Computed values

r2SCAN+rVV10 with HSE06 band edges gives the CaI$_2$/GaSe vdW heterojunction a conduction-band edge of CaI$_2$ above that of GaSe of 0.913 eV.
r2SCAN+rVV10 with HSE06 band edges predicts that the ZrS$_2$/W$_{0.5}$Mo$_{0.5}$S$_2$ vdW heterojunction has a conduction-band edge of ZrS2 above that of W0.5Mo0.5S2 of -0.940 eV.
r2SCAN+rVV10 with HSE06 band edges gives CdBr2 on BiOBr a conduction-band edge of CdBr$_2$ above that of BiOBr of 1.30 eV.
r2SCAN+rVV10 with HSE06 band edges gives the CdBr$_2$/WSeTe vdW heterojunction a conduction-band edge of CdBr$_2$ above that of WSeTe of -0.392 eV.
r2SCAN+rVV10 with HSE06 band edges predicts that the PtTeSe/PbI$_2$ vdW heterojunction has a conduction-band edge of PtTeSe above that of PbI$_2$ of -0.220 eV.
r2SCAN+rVV10 with HSE06 band edges predicts that the MgBr$_2$/GeSe vdW heterojunction has a conduction-band edge of MgBr$_2$ above that of GeSe of 0.994 eV.
r2SCAN+rVV10 with HSE06 band edges predicts that the PtSeTe/W$_{0.5}$Mo$_{0.5}$Se$_2$ vdW heterojunction has a conduction-band edge of PtSeTe above that of W0.5Mo0.5Se2 of -0.0886 eV.
r2SCAN+rVV10 with HSE06 band edges predicts that the BiOCl/GeH vdW heterojunction has a conduction-band edge of BiOCl above that of GeH of -1.50 eV.
r2SCAN+rVV10 with HSE06 band edges predicts that the Ca(OH)$_2$/InSe vdW heterojunction has a conduction-band edge of Ca(OH)$_2$ above that of InSe of 3.09 eV.
r2SCAN+rVV10 with HSE06 band edges gives the MgBr$_2$/In2Se3-down vdW heterojunction a conduction-band edge of MgBr$_2$ above that of In$_2$Se$_3$-down of 1.86 eV.
r2SCAN+rVV10 with HSE06 band edges gives the GeI$_2$/In2Se3-up vdW heterojunction a conduction-band edge of GeI$_2$ above that of In$_2$Se$_3$-up of 1.73 eV.
r2SCAN+rVV10 with HSE06 band edges predicts that SnS2 on PtO2 has a conduction-band edge of SnS$_2$ above that of PtO$_2$ of -0.163 eV.
r2SCAN+rVV10 with HSE06 band edges gives the MgCl$_2$/SnS$_2$ vdW heterojunction a conduction-band edge of MgCl$_2$ above that of SnS$_2$ of 3.17 eV.
r2SCAN+rVV10 with HSE06 band edges predicts that the CaFI/WSe$_2$ vdW heterojunction has a conduction-band edge of CaFI above that of WSe$_2$ of 1.73 eV.
r2SCAN+rVV10 with HSE06 band edges gives the HfS$_2$/WSe$_2$ vdW heterojunction a conduction-band edge of HfS$_2$ above that of WSe$_2$ of -1.32 eV.
r2SCAN+rVV10 with HSE06 band edges gives the W$_{0.5}$Mo$_{0.5}$Te$_2$/HfS$_2$ vdW heterojunction (remark: unreliable, as it has next to no gap) a conduction-band edge of W0.5Mo0.5Te2 above that of HfS2 of 1.13 eV.